Compound; Space group; Theory; Result
monoclinic NiCuSe2; Pc, No. 7; HSE06; calculated band gap 0.00 eV
orthorhombic Ag6MgY5; Immm, No. 71; r²SCAN; "field gradient Vzz (Mg) -0.10 ×10²¹ V/m²; field gradient's asymmetry (Mg) 0.85; quadrupole coupling size (Mg) 0.461 MHz; highest NQR line (Mg) 0.125 MHz"
monoclinic FePSe; P21/c, No. 14; r²SCAN; elastic constant (C46) -21.9 GPa
C5H18N2O21Se6V3; P1; r2SCAN+U+rVV10; electron mass (along [110]) 8.7 m_e